At the PBEsol level, MgSnP2O8 (C2/m, #12) (-1% (010) biaxial strain) shows an average volume per atom of 11.3 Å³/atom.